Calculated properties

r2SCAN molecular dynamics run on bare Si(111), with adatoms and rest atoms (2×2), recoil ejection of Si from the surface, kick along the outward normal to the Si atom, which has 3 Si-Si bonds to the surface and lies 0.70 Å below the highest atom, 1.54 nm² cell at 0 K, one trajectory after a recoil of 7.681 eV finished: maximum restoring force on the Si atom = 4.17 eV/Å, vertical distance risen by Si at the point of strongest force = 1.07 Å, off-normal flight angle at the point of Si escape = 1 °, lateral kinetic energy of the Si atom as it clears the surface = 0.00 eV, kinetic energy E_k of the slab as the silicon atom comes free of the surface = 0.26 eV, greatest atomic displacement in the substrate at the instant the recoiling Si escapes = 0.28 Å